When a N atom occupying a C lattice site (site 2 of 3) in Hf$_{2}$Ta$_{3}$C$_{5}$ [R$\bar{3}$m] (20% N-doped) is calculated with PBE, the density of states within about 0.4 eV of the Fermi energy is 0.272 states/eV per atom.
When ZrTaS$_{4}$ [P$\bar{3}$m1] is calculated with PBE+D3(BJ), the density of states within about 0.4 eV of the Fermi energy is 0.317 states/eV per atom.
When PtFeCo3Ni3 [P4mm] (under -1.5% of biaxial strain in the (001) plane) is calculated with r2SCAN, the density of states within about 0.4 eV of the Fermi energy is 0.834 states/eV per atom, the electron spin polarization in an energy window around E$_{F}$ is -64.06 % and the maximum atom-resolved spin moment is 3.027 μ_B.
We ran PBEsol on a neutral Zr-on-Co antisite in Co2ZrSi2 [I4/mmm] (25-atom cell) and found that its density of states within about 0.4 eV of the Fermi energy is 0.545 states/eV per atom.
We ran LDA on Nb$_{2}$W$_{2}$SSe$_{7}$ [Pm] (remark: doubtful) and found that its density of states within about 0.4 eV of the Fermi energy is 0.377 states/eV per atom.
When an In atom occupying a Si lattice site in LaMnSi [P4/nmm] (12.5% In-doped) is calculated with PBE, the density of states within about 0.4 eV of the Fermi energy is 0.918 states/eV per atom, the electron spin polarization in an energy window around E$_{F}$ is -43.05 %, the M$_{tot}$ per cell is 14.78 μ_B and the maximum atom-resolved spin moment is 2.187 μ_B.
When a Ta atom occupying a W lattice site in MoW$_{2}$N$_{3}$ [R32] (12.5% Ta-doped) is calculated with PBE, the density of states within about 0.4 eV of the Fermi energy is 0.537 states/eV per atom.
We ran SCAN on rock-salt SnAs [Fm-3m] and found that its density of states within about 0.4 eV of the Fermi energy is 0.331 states/eV per atom.
When NbTi$_{3}$O$_{8}$ [Pmm2] is calculated with LDA, the density of states within about 0.4 eV of the Fermi energy is 0.491 states/eV per atom.
When Sr$_{2}$HgBi$_{2}$ [Ibam] is calculated with PBE, the density of states within about 0.4 eV of the Fermi energy is 0.212 states/eV per atom.
When a neutral Si self-interstitial in 6R-calcium disilicide (24-site supercell) is calculated with r2SCAN, the density of states within about 0.4 eV of the Fermi energy is 0.216 states/eV per atom.
When a neutral vacant Hf site in HfTiTe$_{4}$ [P$\bar{3}$m1] (24-site supercell) is calculated with PBEsol, the density of states within about 0.4 eV of the Fermi energy is 0.567 states/eV per atom.